Computed values

Q: What does r2SCAN+rVV10 give for the reaction La-O + H2 → La-H + H-O of one molecule with one La-O bond in non-crystalline La₂Si₂O₇ (at a 2.43 Å La–O bond taken as representative, attacked La coordinated to 8 O, leaving O to 1 Si and 2 La at angles of 108° and 157° to the bond, IS with the molecule adjacent) (remark: a learned potential made the glass)?
A: The Bader charge of the attacked La is 2.26 e, the Bader charge of the leaving O is -1.55 e, the Bader charge of the molecule's attacking H is -0.07 e and the Bader charge of the transferred H is 0.06 e.

Task: estimate the r2SCAN+rVV10 result for the reaction La-O + H2O → La-OH + H-O of one molecule with one La-O bond in amorphous La2Hf2O7 (at one 2.42 Å bond picked for a low transition state, with the attacked La bonded to 6 O, and the leaving O to 1 Hf and 2 La at angles of 104° and 131° to the bond, before the molecule comes) (remark: a learned potential made the glass).
Answer: Bader charge of the attacked La 2.21 e and Bader charge of the leaving O -1.30 e

Task: estimate the r2SCAN+rVV10 result for the reaction La-O + NH3 → La-NH2 + H-O of one molecule with one La-O bond in non-crystalline La₂O₃ (at one 2.55 Å bond picked for a low transition state, with the attacked La bonded to 6 O, and the leaving O to 4 La at angles of 89°, 94° and 122° to the bond, at the transition state) (remark: a learned potential made the glass; other bonds change too; the attacked bond doesn't fully break).
Answer: Bader charge of the attacked La 2.07 e, Bader charge of the leaving O -1.37 e, Bader charge of the molecule's N -1.46 e and Bader charge of the transferred H 0.52 e